Crystal, Symmetry, Case, Functional, Remark, Substitution energy [eV]
trigonal Zr2TiSe3Te3, "P3m1, #156", "As on the Se site (As_Se) (site 3 of 3), 1 in 12", LDA, doubtful: it includes the strain energy of another functional's geometry, 1.64
trigonal NbMoSi2C4, "P3m1, #156", "P on the Si site (P_Si) (site 1 of 2), 1 in 8", r2SCAN+SOC, -, 0.78